optB88-vdW//rev-vdW-DF2 gives AlH2Cp adsorbed on Al/Cu-terminated θ-CuAl2(101) (remark: the same calculation in rev-vdW-DF2 missed its lab check on binding energies) a harmonic free energy of adsorption at 10 Pa (200 °C) of -0.21 eV, a harmonic free energy of adsorption at 10 Pa (300 °C) of 0.05 eV and a harmonic free energy of adsorption at 10 Pa (400 °C) of 0.32 eV. HSE06 hybrid DFT gives a defect pair of a Ti substitutional on Hf and a Si substitutional on Hf in monoclinic HfO2 (in its lowest form at each charge) (remark: it may have changed its form; not checked against measurements) a change in formation energy at -2% biaxial strain in the (001) plane (charge 0) of -719 meV. DD-r2SCAN predicts that a defect pair of a substitutional Sb dopant and a substitutional P dopant in diamond-cubic Ge [Fd-3m] (net spin 0 μB at charge +2 and 1 μB at charge +1) (remark: one charge is never the lowest (negative U); the pair isn't bound at some charges; from an extrapolated curve; such barriers missed their lab check, and real ones can be far lower) has a classical capture barrier from the configuration-coordinate curves (electron capture at charge +2) of 0.02 eV, a Marcus capture barrier (electron capture at charge +2) of 0.01 eV, a classical capture barrier from the configuration-coordinate curves (hole capture at charge +1) of 0.01 eV and a Marcus capture barrier (hole capture at charge +1) of 0.02 eV. B3LYP-D4/C-PCM gives the second transition state in the aqueous cleavage of the Sc-O bond of ScF2(H2O)-OSc(OH)2(H2O) (a cluster model of Sc2O3) by H2O2 (keeping its O-O bond) (3 further explicit waters, etchant at 1 mol/L, a path on which the metal first binds the new group; at this point: H transfer) a Sc-O distance (bond to the leaving group) of 2.103 Å and a magnitude of the imaginary frequency of 544 cm-1. DFT (PBEsol) predicts that Ni-vacancy diffusion along the (101) twin boundary in MnP-type NiSi (remark: not checked against measurements) has a migration barrier (along [010]) of 0.60 eV, a migration barrier (along [-101]) of 1.04 eV, a migration barrier in the easiest direction minus the bulk's of -1.42 eV and a migration barrier in the easiest direction minus the bulk's, plus the segregation energy of -1.41 eV. r2SCAN meta-GGA gives an O atom (bonded to 2 Ga; 2.80 Å from the defect) at an O vacancy with one H 2.2 Å away (charge -1; as H on metal; the missing O was bonded to 1 Ga and 3 Zn; the metals nearest to the vacant site are Ga at 1.5 Å, Zn at 1.7 Å, Zn at 1.8 Å, Zn at 2.0 Å and Ga at 3.3 Å) in amorphous gallium-zinc oxide (1:1 Ga:Zn) (remark: not checked against measurements; a learned potential made the glass; metals trap two of the electrons; without the cell's charged background, about 0.2 eV higher per unit of positive charge; with the core hole its sign may differ) an initial-state O 1s binding-energy shift (relative to its element's mean in the defect-free film) of -0.77 eV and an initial-state O 1s binding-energy shift (relative to the same atom without the defect) of -0.21 eV. r2SCAN meta-GGA gives the H-O pair (interstitial H and interstitial O) in Ru [P6_3/mmc] (96-site supercell, 4.86 Å apart, sharing no host neighbours, H beside 6 Ru, O beside 4 Ru) a change in the relaxation volume on pairing of -0.1 Å³, a largest displacement of a host atom of 0.38 Å, a Bader charge of H of -0.20 e, a shortest H-Ru distance of 1.91 Å, a Bader charge of O of -0.96 e and a shortest O-Ru distance of 1.88 Å. r2SCAN on r2SCAN+rVV10 geometries predicts that a free-standing (001) film of 6 cation layers cut from polar orthorhombic (Pca21) Hf0.5Zr0.5O2 (polar axis c, Hf and Zr in alternate planes, with 1 H2O taken up on each face per 26 Å² cell, faces named by its polarization as cut) (remark: not checked against measurements; the film left that phase as it relaxed, and what it became depends on the search; sensitive to the arrangement of H) has a vacuum level at the polarization's positive face minus that at its negative face of -0.41 eV. RPBE//rev-vdW-DF2 predicts that cleavage of hydrogen from surface-bound AlH(CH3)2, with Al(CH3)2 and H both staying adsorbed, on NiAl(100) terminated by aluminum (remark: this method puts whole depositions too far uphill) has a reaction energy (each species adsorbed separately) of -0.17 eV. LAK on r2SCAN geometries predicts that an O atom (of a hydroxyl; neighbours Zn at 1.98 Å (which has 4 O), Zn at 2.01 Å (4 O), Zn at 2.07 Å (4 O); H at 0.982 Å; 0.98 Å from the defect) at two interstitial H from a split H2 (charge 0; as one H on metal and a hydroxyl; the metals nearest to either H are Zn at 1.7 Å, Zn at 1.7 Å, Zn at 2.3 Å, Zn at 2.4 Å and Zn at 2.6 Å) in amorphous indium-zinc oxide (1:5 In:Zn) (remark: such values missed their lab check; a learned potential made the glass) has a quadrupole coupling C_Q of ¹⁷O of -5.49 MHz and a field-gradient asymmetry η of 0.55. HSE06 hybrid DFT predicts that Be on Ga's site next to In on Ga's site in wurtzite GaN [P63mc] (charge 0, spin 1/2, about C1 symmetry, nucleus: Ga with 4 N at 1.93 to 1.95 Å, 1.94 Å from the atom with the most spin) has a quadrupole coupling eQVzz/h of ⁶⁹Ga of 14.2 MHz, a field-gradient asymmetry η of 0.17, a net spin on the atom (in its Voronoi cell) of -0.005 electrons, a net s spin on the atom (in its PAW sphere) of -0.005 electrons, a net p spin on the atom (in its PAW sphere) of -0.011 electrons and a net d spin on the atom (in its PAW sphere) of 0.009 electrons. HSE06 hybrid DFT predicts that an N vacancy in the near-interface region of SiO2 on polar-face Al0.25Ga0.75N (5.8 Å into the Al0.25Ga0.75N from interface 2, the N face, (000-1), of Al0.25Ga0.75N against SiO2, at a site bonded to 2 Al + 2 Ga) (remark: one site in one model; includes a wider rearrangement of the stack; not converged with the cell's size; an unsure charge correction; this method missed its lab check; includes rebonding) has a mass-weighted displacement ΔQ between the charge states (+3/+1) of 7.5 amu^½ Å. r2SCAN+rVV10 gives the band of the Si-O stretch of OH bonded to Si (mixed with the bend of CH bonded to two C and Hf; the lower in wavenumber of 2 such; 2 modes per cell) at the reacting site after the step O-H* + HfCp(NMe2)3 → O-Hf(C5H5)(NMe2)2* + HNMe2 on α-cristobalite SiO2(101) surface with 4.9 single silanol groups per nm² (1.6 nm² cell) (remark: not checked against measurements; the product may have lower forms) an infrared intensity (per cell, field normal to the surface) of 51 km/mol. RPBE + harmonic transition-state theory on rescaled PBEsol geometries and vibrations predicts that an added oxygen atom in amorphous VN (begun with parallel moments, mean over cells, no tunneling) (remark: not checked against measurements; a most stable site has a host atom moved to another place, and a lower one may have been missed; the magnetic state may change with the impurity at a site; the glass itself settled at a site, which makes this unsure; mostly host atoms move at a saddle, so the prefactor is poor; leaves out a cell with no converged saddle; for H in metallic glasses such barriers are mostly above the measured ones; a learned potential made the glass; may be off by several orders of magnitude) has a log10 of the diffusivity in m²/s (25 °C) of -50.3, a log10 of the diffusivity in m²/s (100 °C) of -41.5 and a log10 of the diffusivity in m²/s (400 °C) of -25.9. transition-state theory on RPBE with r2SCAN+rVV10's prefactor gives a Cl adatom on Zn(0001) (remark: the same calculation in r2SCAN+rVV10 missed its lab check on barriers; only a scale, as the barrier is under 3 kT) a rate per path of hopping in the easiest direction (25 °C) of 2.9e+11 s⁻¹, a rate per path of hopping in the easiest direction (100 °C) of 4.9e+11 s⁻¹, a rate per path of hopping in the easiest direction (250 °C) of 9.1e+11 s⁻¹ and a rate per path of hopping in the easiest direction (400 °C) of 1.3e+12 s⁻¹. HISS gives a regular Si-O bond near the interface of SiO2 on Si(001) (0.7 Å into the amorphous SiO2 from interface 1, total charge 0, reaction: among the atoms of Si-O + HF, a step that breaks F-H and forms Si-F and O-H) (remark: one path at one site in one model; a more direct path may be much lower; the reactants have a lower arrangement; not checked against measurements) a forward barrier of 1.00 eV.